First-principles data

## Pd$_8$Ag [I4/mmm, #139], (100)-oriented surface, 8.3 Å thin film
PBEsol results
surface energy: 1.98 J/m2

## Zr$_{10}$ZnCdPb$_6$ [P-31m, #162]
LAK results
remark: doubtful: it includes the strain energy of another functional's geometry
energy of formation: -0.21 eV/atom

## GaAl$_4$As$_3$Sb$_2$ [I-4m2, #119]
PET-MAD-S 1.6 (machine-learned potential) results
energy of formation: -0.41 eV/atom

## Ag7Cu3 [P4/mmm], (110) surface, 4.0 Å film
HSE06 results
remark: doubtful: it includes the strain energy of another functional's geometry
surface energy: 0.96 J/m2

## Ag$_2$Cu$_7$ [P-31m, #162]
PBEsol results
density of states within about 0.4 eV of the Fermi level: 0.297 states/eV per atom

## Ba3Ta2O8 [R-3m], Ti substituting for Ta, 1 in 4
r2SCAN results
substitution energy: 2.48 eV

## Hf$_3$NbCN$_2$ [Imm2, #44], (100)-oriented surface, 11.1 Å thin film
PBEsol results
work function: 3.19 eV

## Pt$_3$Au$_2$Cu$_4$ [C2/m, #12], (100)-oriented surface, 16.0 Å thin film
HSE06 results
remark: doubtful: it includes the strain energy of another functional's geometry
surface energy: 1.59 J/m2

## LuCu$_2$O$_4$ [I4$_1$/a, #88]
r2SCAN results
volume: 10.6 Å³/atom

## Mg$_2$ZrO$_4$ [C2/m, #12], neutral zirconium monovacancy, 42-atom simulation cell
LAK results
net spin moment of the cell: 4 μB
largest spin moment on one atom: 0.708 μB

## stannite Cu2HgSnSe4 [I-42m], Pd substituting for Sn, 1 in 5
HSE06 results
remark: doubtful: it includes the strain energy of another functional's geometry
substitution energy: 1.98 eV

## zinc blende gallium monoarsenide [F-43m, #216], antimony substitutional on gallium, 12.5% Sb doping
LAK results
remark: doubtful
net spin moment of the cell: 0.120 μB
largest spin moment on one atom: 0.017 μB

## germanium(II) fluoride [P2$_1$2$_1$2$_1$, #19]
vdW-DF-cx results
calculated widest gap near the Fermi level: 4.047 eV
calculated gap between filled and empty levels: 4.047 eV

## TiCo$_6$Al$_5$ [Cmmm, #65], neutral cobalt monovacancy (next to 6 Al and 2 Ti), 36-atom simulation cell
PBEsol results
density of states within about 0.4 eV of the Fermi level: 0.530 states/eV per atom

## YbCuBi [P6$_3$mc, #186], (10-10)-oriented surface, 15.9 Å thin film
rev-vdW-DF2 results
remark: doubtful: it includes the strain energy of another functional's geometry
surface energy: 1.11 J/m2

## Ag2Cu2In [R-3m], (10-11) surface, 7.5 Å film
PBEsol results
surface energy: 0.71 J/m2

## Cr$_2$Pd$_4$AgAu [I4/mmm, #139]
r2SCAN results
density of states within about 0.4 eV of the Fermi level: 0.744 states/eV per atom
spin polarisation near the Fermi level: 59.50 %
shear modulus (Hill average): 59.39 GPa
Young's modulus (Hill average): 157.3 GPa
largest spin moment on one atom: 3.665 μB
energy of mixing from CrPd2Au and CrPd2Ag in the P4/mmm structure: -3.875 meV/atom

## MgNi$_2$In [P4/mmm, #123], copper substitutional on magnesium, substituted fraction x = 1/8
r²SCAN+SOC results
substitution energy: 0.67 eV

## Ba$_3$Rh [Cmcm, #63]
HSE06 results
density of states within about 0.2 eV of the Fermi level: 0.790 states/eV per atom

## Y$_3$Zn$_2$Ga [P4/mmm, #123], neutral yttrium antisite on the zinc site, 24-site supercell, all Δμ = 0 relative to the elemental phases
r2SCAN results
defect formation energy: 2.28 eV

## Sr2LaCoMnO7 [I4mm], neutral O vacancy (next to 1 Co), 48-atom cell
PBEsol results
mean outward shift of the defect site's first shell of neighbours: 0.090 Å
largest shift of a host atom: 0.158 Å

## InZnVF$_6$ [P312, #149], (11-20)-oriented surface, 10.7 Å thin film
PBEsol+U results
largest spin moment on one atom: 1.868 μB

## Nb$_2$O$_2$F$_3$ [C2/c, #15]
r²SCAN+D3(BJ) results
density of states within about 0.4 eV of the Fermi level: 0.380 states/eV per atom

## NaCd$_4$P$_3$ [R-3m, #166], (11-20)-oriented surface, 4.3 Å thin film
HSE06 results
electron affinity: 2.63 eV

## Nb$_6$MoCr [I4/mmm, #139]
PBEsol results
density of states within about 0.4 eV of the Fermi level: 1.130 states/eV per atom

## MgInAlO4 [Cm], Si substituting for Al (4-fold site), 1 in 4
LDA results
remark: doubtful
net spin moment of the cell: 0.000 μB
largest spin moment on one atom: 0.000 μB

## W$_2$Mo$_2$GeSi$_7$ [Cm, #8], neutral molybdenum monovacancy, 36-site supercell, all Δμ = 0 relative to the elemental phases
HSE06 results
remark: doubtful: it includes the strain energy of another functional's geometry
defect formation energy: 3.91 eV

## perovskite RbUO$_3$, potassium substitutional on rubidium, substituted fraction x = 1/7
r2SCAN results
net spin moment of the cell: 7 μB
largest spin moment on one atom: 0.887 μB

## YbPdZn [Pnma], (001) surface, 7.8 Å film
PBEsol results
work function: 2.86 eV

## Ru$_2$RhAl$_3$ [P-3m1, #164], (10-10)-oriented surface, 10.9 Å thin film
r2SCAN results
work function: 4.47 eV

## ordered Sn$_{0.3125}$Ge$_{0.125}$Si$_{0.5625}$ [P1, #1]
HSE06 results
calculated gap between filled and empty levels: 0.114 eV

## yttrium copper tungsten oxide (YCuW2O8) [#13]
PBEsol+U results
calculated widest gap near the Fermi level: 1.402 eV
calculated gap between filled and empty levels: 1.402 eV